DFT results

Within DFT-r2SCAN, ordered PbS$_{0.5}$Se$_{0.5}$ (space group P4/mmm) is found to have an energy relative to the Pmn21 structure of 2.16 meV/atom.